PBEsol predicts that a neutral H interstitial in AlScY2O6 in P-6m2 (30-atom host supercell) has a total spin magnetic moment of the cell of 1 Bohr magnetons. RPBE predicts that Zn-site Ga in ZnN2O6 in Pa-3 (1/4 substitution) has a total spin magnetic moment of the cell of 1 Bohr magnetons and a max. atomic spin moment ms of 0.081 Bohr magnetons. HSE06+D3(BJ) predicts that Cd-site Ga (next to 4 Te) in Cd2Mg2STe3 in Pmm2 (1/8 substitution) (remark: doubtful) has a total spin magnetic moment of the cell of 1 Bohr magnetons. SCAN predicts that Co-site Ni in cobalt(II) carbonate in R-3c (1/8 substitution) has a total spin magnetic moment of the cell of 1 Bohr magnetons and a max. atomic spin moment ms of 2.710 Bohr magnetons. PW91 gives O-site N (next to 1 Nb, 1 Pb and 1 Sc) in NbPb2ScO6 in Amm2 (8.33% N doping) a total spin magnetic moment of the cell of 1 Bohr magnetons and a max. atomic spin moment ms of 0.736 Bohr magnetons. r2SCAN gives N-site C (site 2 of 4) in Si2GeN4 in P2_1/m (1/16 substitution) a total spin magnetic moment of the cell of 1 Bohr magnetons and a max. atomic spin moment ms of 0.399 Bohr magnetons. PBEsol gives a neutral vacancy on the Si sublattice (site 2 of 2) in CSi5N8 in I-4 (56-atom host supercell) a total spin magnetic moment of the cell of 4 Bohr magnetons and a max. atomic spin moment ms of 0.382 Bohr magnetons. PBEsol gives Ge-site Ga in Ge3Si3N8 in P-6 (1/6 substitution) (remark: doubtful) a total spin magnetic moment of the cell of 0.434 Bohr magnetons and a max. atomic spin moment ms of 0.089 Bohr magnetons. PBEsol gives Ga-site Zn in AlGaO3 in R3c (1/8 substitution) (remark: doubtful) a total spin magnetic moment of the cell of 1 Bohr magnetons. rVV10 predicts that W-site Cr in MoWTe4 in Cm (1/6 substitution) has a total spin magnetic moment of the cell of 0.000 Bohr magnetons and a max. atomic spin moment ms of 1.044 Bohr magnetons. PBE0+D3(BJ) predicts that a neutral vacancy on the Ag sublattice in silver perrhenate in I4_1/a (48-atom host supercell) has a total spin magnetic moment of the cell of 1 Bohr magnetons and a max. atomic spin moment ms of 0.143 Bohr magnetons. PBEsol gives a neutral vacancy on the Al sublattice (site 2 of 4) in Al4As3Sb in Cm (biaxially strained by +1.2% in the (10-10) plane (ordered-cell indices), supercell of 32 atoms) (remark: doubtful: the moment doesn't fit the electron count, so bands are partly filled on this k-mesh) a total spin magnetic moment of the cell of 0.801 Bohr magnetons and a max. atomic spin moment ms of 0.152 Bohr magnetons. PBE+D3 predicts that N-site Ge in gallium(III) nitride in I-4m2 (-2.4% (001) epitaxial strain, dopant fraction 1/16) (remark: doubtful: the moment doesn't fit the electron count, so bands are partly filled on this k-mesh) has a total spin magnetic moment of the cell of 0.821 Bohr magnetons and a max. atomic spin moment ms of 0.348 Bohr magnetons. PBE gives neutral Ni on the Hf site (site 1 of 2) in Ni4Hf4Si3Ge in P-43m (24-atom host supercell) (remark: doubtful: the moment doesn't fit the electron count, so bands are partly filled on this k-mesh) a total spin magnetic moment of the cell of 2.414 Bohr magnetons and a max. atomic spin moment ms of 0.884 Bohr magnetons. PBEsol predicts that Mn substituting for Li in NaLiNb2O6 in R3 (1 in 4) (remark: doubtful: the moment doesn't fit the electron count, so bands are partly filled on this k-mesh) has a total spin magnetic moment of the cell of 5.253 Bohr magnetons and a max. atomic spin moment ms of 4.374 Bohr magnetons. PBEsol predicts that Ru-site Co in marcasite-type ruthenium diphosphide in Pnnm (12.5% Co doping) (remark: doubtful: the moment doesn't fit the electron count, so bands are partly filled on this k-mesh) has a total spin magnetic moment of the cell of 0.704 Bohr magnetons and a max. atomic spin moment ms of 0.427 Bohr magnetons. r2SCAN predicts that Se-site Sb (site 1 of 3) in Cd2SSe in P3m1 (1/9 substitution) (remark: doubtful: the moment doesn't fit the electron count, so bands are partly filled on this k-mesh) has a total spin magnetic moment of the cell of 0.556 Bohr magnetons and a max. atomic spin moment ms of 0.136 Bohr magnetons. WC predicts that a neutral vacancy on the Zr sublattice in ZrHfBa2O6 in P4/mmm (40-atom host supercell) (remark: doubtful: the moment doesn't fit the electron count, so bands are partly filled on this k-mesh) has a total spin magnetic moment of the cell of 3.771 Bohr magnetons and a max. atomic spin moment ms of 0.448 Bohr magnetons. LDA predicts that a neutral monovacancy in 3R graphite (carbon) (32-atom simulation cell, -0.75% equibiaxial strain parallel to (0001)) (remark: doubtful) has a total spin magnetic moment of the cell of 0.438 Bohr magnetons and a max. atomic spin moment ms of 0.052 Bohr magnetons. r2SCAN gives Cl-site S in H4MnO2Cl2 in C2/m (1/8 substitution) (remark: not the ground state) a total spin magnetic moment of the cell of 19 Bohr magnetons and a max. atomic spin moment ms of 4.548 Bohr magnetons. LDA predicts that a neutral Sc vacancy in ScAlN2 in P4/mmm (64-atom cell) (remark: doubtful: the moment doesn't fit the electron count, so bands are partly filled on this k-mesh) has a total spin magnetic moment of the cell of 0.608 Bohr magnetons and a max. atomic spin moment ms of 0.153 Bohr magnetons. r2SCAN gives Ga-site Pb in a sheet of GaInS2 (1/9 substitution) a total spin magnetic moment of the cell of 1 Bohr magnetons and a max. atomic spin moment ms of 0.098 Bohr magnetons. WC gives a neutral Li interstitial in Al3PAs2 in P3m1 (24-atom host supercell) (remark: doubtful) a total spin magnetic moment of the cell of 0.000 Bohr magnetons and a max. atomic spin moment ms of 0.000 Bohr magnetons. PBE+D3(BJ) gives a neutral vacancy on the N sublattice (site 2 of 4) in α-silicon nitride (28-atom host supercell) a total spin magnetic moment of the cell of 1 Bohr magnetons and a max. atomic spin moment ms of 0.110 Bohr magnetons. PBE gives O-site Cl (next to 4 La) in pyrochlore lanthanum zirconate (1/28 substitution) a total spin magnetic moment of the cell of 0.999 Bohr magnetons and a max. atomic spin moment ms of 0.142 Bohr magnetons. HSEsol predicts that a neutral vacancy on the P sublattice (next to 2 Al and 2 In) in InAl3P2Sb2 in P1 (32-atom host supercell) (remark: doubtful) has a total spin magnetic moment of the cell of 0.000 Bohr magnetons and a max. atomic spin moment ms of 0.000 Bohr magnetons. PBE gives Al-site Ge in AlBiIn3Sb3 in R3m (1/4 substitution) (remark: doubtful) a total spin magnetic moment of the cell of 0.220 Bohr magnetons and a max. atomic spin moment ms of 0.028 Bohr magnetons. PBEsol gives a neutral vacancy on the N sublattice (site 4 of 8) in SnGe3Si2N8 in Pm (28-atom host supercell) (remark: doubtful) a total spin magnetic moment of the cell of 0.332 Bohr magnetons and a max. atomic spin moment ms of 0.018 Bohr magnetons. r2SCAN+rVV10 gives O-site N (4-fold site) in Ni3SO6 in R3 (1/24 substitution) (remark: not the ground state) a total spin magnetic moment of the cell of 23 Bohr magnetons and a max. atomic spin moment ms of 1.647 Bohr magnetons. PBE predicts that a neutral vacancy on the Ga sublattice (site 1 of 4) in Ga4InSb5 in Cm (30-atom host supercell) (remark: doubtful: the moment doesn't fit the electron count, so bands are partly filled on this k-mesh) has a total spin magnetic moment of the cell of 0.722 Bohr magnetons and a max. atomic spin moment ms of 0.066 Bohr magnetons. PBEsol predicts that a neutral N interstitial in Hf2N2O in I4/mmm (25-atom host supercell) has a total spin magnetic moment of the cell of 1 Bohr magnetons and a max. atomic spin moment ms of 0.370 Bohr magnetons. PBE+D3 gives a neutral vacancy on the Ga sublattice (site 2 of 2) in GaInN2 in P3m1 (32-atom host supercell) a total spin magnetic moment of the cell of 3 Bohr magnetons and a max. atomic spin moment ms of 0.632 Bohr magnetons.